Simulation summary

* B-doped Σ5 (210)[001] symmetric tilt grain boundary in bcc W, solute in place of W, solute density per area 1.11 nm⁻²: r²SCAN (remark: the solute changed the boundary's structure) closest B-W approach 2.30 Å, net Bader charge of the B solute atom -1.19 e, change in grain boundary normal expansion with respect to the clean boundary -0.08 Å